Simulation summary

When Sc2AgIn (P4/mmm) is calculated with DFT-r2SCAN, the density of states at the Fermi energy is 0.70 per eV per atom.